Simulation summary

Pb5CdS5Se (No. 156), +1% strain applied along the [0001] axis | DFT-r2SCAN | energy relative to the unstrained structure: 0.453 meV atom⁻¹ | uniaxial stress (+ tensile, − compressive): 0.570 GPa